Computed values

[MACE-MPA-0 (machine-learned potential)] tetragonal Pb₃ZrTi₂O₉ (space group P4mm, No. 99): bulk modulus B = 63 GPa
[HSEsol] cubic ScAgCuAl (space group F4̄3m, No. 216): bulk modulus B = 112 GPa